First-principles data

β-ZrF4 (100) surface, reaction Zr(OH)3* + F* → Zr vacancy + ZrF(OH)3(g) at a top Zr atom (originally bonded to 6 F), 1.54 nm^2 surface supercell
functional: r²SCAN+rVV10
remark: not checked against measurements
desorption energy of the etching product: 4.17 eV

fluorinated monoclinic HfO2(-111), with 18.3 F per nm², reaction Hf(SCH3)* + 3 F* → Hf vacancy + HfF3(SCH3)(g) at a top Hf atom (originally bonded to 6 F; already out on the surface, 6.3 Å from its lattice site), in a rebuilt form of the surface, 1.31 nm² cell
functional: rev-vdW-DF2//r²SCAN+rVV10
remark: not checked against measurements; the surface has many rebuilt forms, and lower ones may exist; the surface is metastable, as it has a lower form
desorption energy of the etching product: 1.88 eV

(10-14) facet of MnCl2, reaction Mn(CF3COO)* + Cl* → Mn vacancy + MnCl(CF3COO)(g) at a top Mn atom (originally bonded to 5 Cl), 1.58 nm^2 surface supercell
functional: RPBE//r²SCAN+rVV10
remark: not checked against measurements
desorption energy of the etching product: 0.66 eV

(110) facet of MgF2, reaction Mg(CF3COO)2* → Mg vacancy + Mg(CF3COO)2(g) at a top Mg atom (originally bonded to 5 F), 1.58 nm^2 surface supercell
functional: HSE06-D3(BJ)//r²SCAN+rVV10
remark: not checked against measurements; a state may be metastable
desorption energy of the etching product: 5.26 eV

fluorinated α-Al2O3(0001) with 10.2 F/nm², reaction Al(dmae)3* → Al vacancy + Al(dmae)3(g) (dmae = 2-dimethylaminoethoxide) at a top Al atom (originally bonded to 3 F and 3 O), on a reconstructed surface, cell area 1.37 nm²
functional: r²SCAN+rVV10
remark: not checked against measurements; the surface has many rebuilt forms, and lower ones may exist
desorption energy of the etching product: 7.52 eV

β-ZrF4(100) with one extra ZrF4 unit, reaction Zr(en)* + 4 F* → ZrF4(en)(g) (en = ethylenediamine) at the added Zr atom (originally bonded to 6 F), 1.54 nm^2 surface supercell
functional: HSE06-D3(BJ)//r²SCAN+rVV10
remark: not checked against measurements
desorption energy of the etching product: 2.96 eV

chlorinated monoclinic HfO2(-111), with 9.2 Cl per nm², reaction Hf(OH)* + 3 Cl* → Hf vacancy + HfCl3(OH)(g) at a top Hf atom (originally bonded to 4 O and 3 Cl), 1.31 nm² cell
functional: rev-vdW-DF2//r²SCAN+rVV10
remark: not checked against measurements; a state may be metastable; includes the strain of a crowded layer; may include a rearrangement of the surface
desorption energy of the etching product: 2.05 eV

CoCl2(10-14) slab with one more CoCl2 unit, reaction Co(en)* + 2 Cl* → CoCl2(en)(g) (en = ethylenediamine) at the added Co atom (originally bonded to 4 Cl), 1.49 nm^2 surface supercell
functional: r²SCAN+rVV10
remark: not checked against measurements
desorption energy of the etching product: 1.70 eV